crystal; space group; functional; shear modulus [GPa]; Young's modulus [GPa]
W2Mn3Si; P63/mmc, no. 194; DFT-r2SCAN; 158; 391